At the optB86b-vdW level, a bilayer of GaSe-type GaInTe2 (Te-Ga-In-Te from the bottom) in AbbA BaaB stacking (sites lettered from the bottom, anions in capitals) (remark: not checked against measurements; sensitive to the choice of valence shells) shows an interlayer distance between facing atomic planes of 3.358 Å.
At the LDA level, a bilayer of GaSe-type GaInS2 (S-Ga-In-S from the bottom) on HfSe2 in AbC AccA stacking (sites lettered from the bottom, anions in capitals, strained to a common lattice) (remark: not checked against measurements) shows an interlayer distance between facing atomic planes of 2.936 Å, a change in electrostatic potential from the bottom vacuum to the top vacuum of -344.4 mV, an interlayer shear frequency ωS in the rigid-layer model of 15.6 cm⁻¹ and a rigid-layer breathing mode frequency of 30.3 cm⁻¹.
At the LDA level, a bilayer of α-In2Se3-type Ga2Te3 (fourfold side down) in AbBcA BcCaB stacking (sites lettered from the bottom, anions in capitals) (remark: not checked against measurements; rough, as the gap is nearly or fully closed; a layer's own planes slip at some shifts, so it may keep its form only by symmetry) shows an interlayer distance between facing atomic planes of 3.016 Å, a change in electrostatic potential from the bottom vacuum to the top vacuum of -915.8 mV, an interlayer shear frequency ωS in the rigid-layer model of 15.8 cm⁻¹ and a rigid-layer breathing mode frequency of 21.8 cm⁻¹.
At the rev-vdW-DF2 level, a bilayer of GaSe-type GaInS2 (S-In-Ga-S from the bottom) on SnS2 in AbC AbbA stacking (sites lettered from the bottom, anions in capitals, strained to a common lattice) (remark: not checked against measurements) shows an interlayer distance between facing atomic planes of 2.954 Å, a change in electrostatic potential from the bottom vacuum to the top vacuum of 397.8 mV, an interlayer shear frequency ωS in the rigid-layer model of 17.7 cm⁻¹ and a rigid-layer breathing mode frequency of 29.4 cm⁻¹.
At the rev-vdW-DF2 level, a bilayer of MoSiGeN4 (N-Si-N-Mo-N-Ge-N from the bottom) in AbBcBbA BcCaCcB stacking (sites lettered from the bottom, anions in capitals) (remark: not checked against measurements) shows an interlayer distance between facing atomic planes of 2.960 Å, a change in electrostatic potential from the bottom vacuum to the top vacuum of -958.2 mV, an interlayer shear frequency ωS in the rigid-layer model of 15.6 cm⁻¹ and a rigid-layer breathing mode frequency of 29.2 cm⁻¹.
At the optB86b-vdW level, a two-layer SnSSe on SnSe₂ heterostructure in the AbC AcB stacking, with Se-Sn-S sequence from the bottom in the top layer (sites lettered from the bottom, anions in capitals, strained to a common lattice) (remark: not checked against measurements; sensitive to the choice of valence shells) shows an interlayer distance between facing atomic planes of 2.941 Å.
According to r²SCAN+rVV10, a van der Waals homobilayer of CdI₂ (twist angle θ = 0°, AbC BcA stacking) (sites lettered from the bottom, anions in capitals) has an interlayer distance between facing atomic planes of 3.509 Å, an interlayer shear frequency ωS in the rigid-layer model of 11.0 cm⁻¹ and a rigid-layer breathing mode frequency of 22.0 cm⁻¹.
At the optB86b-vdW level, an AbbA BccB-stacked parallel GaS bilayer (under a vertical pressure of 8 GPa, sites lettered from the bottom, anions in capitals) (remark: not checked against measurements) shows an interlayer distance between facing atomic planes of 2.501 Å, a change in electrostatic potential from the bottom vacuum to the top vacuum of -44.8 mV, an interlayer shear frequency ωS in the rigid-layer model of 37.4 cm⁻¹, a rigid-layer breathing mode frequency of 66.9 cm⁻¹ and a site-averaged interlayer electrostatic potential difference φ_upper − φ_lower of -43.4 mV.